Calculated properties

Hf<sub>2</sub>FePt<sub>9</sub> in P4/mmm by r2SCAN meta-GGA → states at Fermi level with spin-orbit coupling 0.36 per eV per atom, cohesive energy with spin-orbit coupling 6.09 eV/atom
NaAg2NpCl8 in P-1 by r²SCAN+rVV10 → states at Fermi level with spin-orbit coupling 0.31 per eV per atom
BiU<sub>3</sub>N<sub>4</sub> in P4/mmm by r2SCAN meta-GGA → states at Fermi level with spin-orbit coupling 0.46 per eV per atom
MgCuSn in P-62m by r2SCAN meta-GGA → states at Fermi level with spin-orbit coupling 0.28 per eV per atom
Rb<sub>2</sub>AcOsO<sub>6</sub> in Fm-3m by r2SCAN meta-GGA → states at Fermi level with spin-orbit coupling 0.43 per eV per atom
BaMg<sub>9</sub>Pt<sub>2</sub> in I4<sub>1</sub>/amd by r2SCAN meta-GGA → states at Fermi level with spin-orbit coupling 0.57 per eV per atom
Ba3LaSn2O9 in P-3m1 by r2SCAN meta-GGA → states at Fermi level with spin-orbit coupling 0.53 per eV per atom
La3BiSe2 in P-3m1 by r²SCAN+rVV10 → states at Fermi level with spin-orbit coupling 0.46 per eV per atom
La<sub>6</sub>Pt<sub>2</sub>In in C2/m by r2SCAN meta-GGA → states at Fermi level with spin-orbit coupling 0.85 per eV per atom
La<sub>3</sub>Pt<sub>8</sub>Cu in R3m by r2SCAN meta-GGA → states at Fermi level with spin-orbit coupling 0.56 per eV per atom, cohesive energy with spin-orbit coupling 5.65 eV/atom
ZrIrCu<sub>4</sub> in F-43m by r2SCAN meta-GGA → states at Fermi level with spin-orbit coupling 0.82 per eV per atom, cohesive energy with spin-orbit coupling 4.89 eV/atom
Sr6Au5P in Immm by r2SCAN meta-GGA → states at Fermi level with spin-orbit coupling 0.45 per eV per atom